Calculated properties

We ran GGA-PBEsol on KLiMgSe₂ (space group I4̄m2, no. 119) and found that its hole conductivity effective mass (directional harmonic mean) is 0.901 m0, its G_VRH is 11.41 GPa, its aggregate Young's modulus Y (VRH) is 29.56 GPa, its C11 is 59.14 GPa and its C12 is 8.33 GPa.
We ran GLLB-SC on Ca₂SnTe₃ (space group P3̄m1, no. 164) and found that its hole conductivity effective mass (directional harmonic mean) is 0.444 m0.
We ran GGA-PBEsol on Y2ScGaN4 (space group Pmmm) and found that its hole conductivity effective mass (directional harmonic mean) is 0.314 m0, its G_VRH is 109.4 GPa, its aggregate Young's modulus Y (VRH) is 272.6 GPa, its Poisson's ratio (Hill) is 0.245 and its polycrystalline longitudinal elastic wave velocity vl is 7.516 km/s.
We ran r²SCAN on InGaAl₂Sb₄ (space group Amm2, no. 38) and found that its hole conductivity effective mass (directional harmonic mean) is 0.131 m0.
When ZnIn₂Se₄ (space group P4̄2m, no. 111) is calculated with optB88-vdW+U, the hole conductivity effective mass (directional harmonic mean) is 0.253 m0, the G_VRH is 19.33 GPa, the aggregate Young's modulus Y (VRH) is 49.52 GPa, the C11 is 52.68 GPa and the C12 is 30.02 GPa.
We ran GGA-PBEsol on MgGa₂Se₄ (space group Fd3̄m, no. 227) (remark: doubtful) and found that its hole conductivity effective mass (directional harmonic mean) is 0.628 m0.
We ran mTASK on Zn₃STe₂ (space group P6₃mc, no. 186) and found that its hole conductivity effective mass (directional harmonic mean) is 0.333 m0.
We ran GGA-PBEsol on MgBeSe₂ (space group I4̄2d, no. 122) and found that its hole conductivity effective mass (directional harmonic mean) is 0.471 m0, its G_VRH is 26.93 GPa, its aggregate Young's modulus Y (VRH) is 70.51 GPa, its C11 is 93.78 GPa and its C12 is 48.41 GPa.
We ran r²SCAN on Pb₃CdTe₄ (space group C2/m, no. 12) and found that its hole conductivity effective mass (directional harmonic mean) is 0.165 m0.
We ran r²SCAN on PbH2CdO2Cl2 (space group P3m1) and found that its hole conductivity effective mass (directional harmonic mean) is 1.674 m0.
We ran r²SCAN on Pb₂Zn₂S₃Se (space group R3m, no. 160) and found that its hole conductivity effective mass (directional harmonic mean) is 0.762 m0.
We ran GGA-PBEsol on Cs2H2SSe (space group Pm) (remark: doubtful) and found that its hole conductivity effective mass (directional harmonic mean) is 0.987 m0.
When PtSnS (space group Pca2₁, no. 29) is calculated with HLE17 (remark: doubtful: the gap is so narrow that the bands may be inverted), the hole conductivity effective mass (directional harmonic mean) is 0.414 m0.
When AsInO₃ (space group Pna2₁, no. 33) is calculated with GGA-PBEsol (remark: doubtful), the hole conductivity effective mass (directional harmonic mean) is 1.604 m0.
When RbK₂TeH (space group P4/mmm, no. 123) is calculated with GGA-PBEsol, the hole conductivity effective mass (directional harmonic mean) is 0.799 m0, the G_VRH is 11.81 GPa, the aggregate Young's modulus Y (VRH) is 28.48 GPa, the C11 is 34.14 GPa and the C12 is 9.66 GPa.
When KAu₃S₂ (space group P3̄m1, no. 164) is calculated with GGA-PBEsol, the hole conductivity effective mass (directional harmonic mean) is 0.359 m0, the G_VRH is 6.04 GPa, the aggregate Young's modulus Y (VRH) is 16.12 GPa, the C11 is 29.25 GPa and the C12 is 18.98 GPa.
When MgLu2HfO6 (space group R-3) is calculated with DFT-LDA (remark: doubtful), the hole conductivity effective mass (directional harmonic mean) is 4.250 m0.
We ran vdW-DF-cx on SrCaNI (space group P3̄m1, no. 164) (remark: doubtful) and found that its hole conductivity effective mass (directional harmonic mean) is 4.069 m0.
When K2ScSbTeS3 (space group Pm) is calculated with GGA-PBEsol (remark: doubtful), the hole conductivity effective mass (directional harmonic mean) is 0.416 m0.
We ran GGA-PBEsol on LiCu₂VSeS₃ (space group Cm, no. 8) (remark: doubtful) and found that its hole conductivity effective mass (directional harmonic mean) is 0.781 m0.
When KBaP (space group F4̄3m, no. 216) is calculated with TASK (remark: doubtful), the hole conductivity effective mass (directional harmonic mean) is 1.519 m0.
When ScIn₂AlO₆ (space group C2/m, no. 12) is calculated with SG4, the hole conductivity effective mass (directional harmonic mean) is 1.226 m0.
When MgHgTe₂ (space group P3m1, no. 156) is calculated with r²SCAN, the hole conductivity effective mass (directional harmonic mean) is 0.159 m0.
We ran r²SCAN-L on Y₂TiMoO₈ (space group I4̄, no. 82) and found that its hole conductivity effective mass (directional harmonic mean) is 2.674 m0.
We ran DFT-LDA on ZrSn2S4Se2 (space group Cm) and found that its hole conductivity effective mass (directional harmonic mean) is 0.418 m0, its G_VRH is 20.60 GPa, its aggregate Young's modulus Y (VRH) is 52.20 GPa and its Poisson's ratio (Hill) is 0.267.
We ran PBEsol+D3 on CsRbSr₂P₂ (space group P4mm, no. 99) and found that its hole conductivity effective mass (directional harmonic mean) is 0.693 m0.
We ran GGA-PBEsol on Sr₂CuO₂Cl (space group R3̄m, no. 166) (remark: doubtful) and found that its hole conductivity effective mass (directional harmonic mean) is 8.049 m0.
When Cs2KSc3Te6 (space group C2/m) is calculated with TASK, the hole conductivity effective mass (directional harmonic mean) is 0.369 m0.
We ran r²SCAN on PbCd₃S₄ (space group Cm, no. 8) and found that its hole conductivity effective mass (directional harmonic mean) is 0.925 m0.
We ran r²SCAN on Zn₂OSe (space group I4̄2d, no. 122) and found that its hole conductivity effective mass (directional harmonic mean) is 0.417 m0.
When CaHOAt (space group C2/m, no. 12) is calculated with AM05, the hole conductivity effective mass (directional harmonic mean) is 0.683 m0.
We ran GGA-PBEsol on Bi2PbSnO6 (space group R-3) (remark: doubtful) and found that its hole conductivity effective mass (directional harmonic mean) is 1.144 m0.